Computed values

Crystal, Space group, Case, Theory, Maximum site-projected spin moment [μB]
MnBi2P2I2, R-3m, -1.5% biaxial strain in the (0001) plane, LDA (VWN), 4.051